Computed values

We ran transition-state theory on ωB97M-V//r²SCAN+rVV10 on the reaction C2H5O* + H2O → EtOH + OH* at a full inhibitor layer of ethanol (bound by EtOH + OH* → C2H5O* + H2O; 5.9 per nm²) on amorphous HfO2 with 6.7 OH per nm² (1.19 nm² cell, gas at 10 Pa) (remark: r2SCAN+rVV10 missed its lab check on layers' densities and losses; one patch of a glass that a learned potential made; the reference surface relaxed to a lower form) and found that its Ea(from adsorbed state, 250 °C) in the Arrhenius rate law is 0.72 eV, its log10 of the forward rate constant from the adsorbed state (s⁻¹) at 250 °C is 6.0, its log10(k_rev/s⁻¹) at 250 °C is 11.2, its Arrhenius activation energy of the gaseous product's desorption step, 250 °C is 0.64 eV, its log10(k_des/s⁻¹) of the gaseous product at 250 °C is 11.3 and its log10 of the fraction of impinging molecules that react at 250 °C is -1.0.